Simulation summary

r²SCAN run on GaZnNb4C2 [P-6m2], (10-10) slab, slab: large finished: r2SCAN-calculated fluorine adsorption energy ΔE_F = -2.49 eV
r²SCAN run on W7Ta [Im-3m], (110) slab finished: r2SCAN-calculated fluorine adsorption energy ΔE_F = -1.59 eV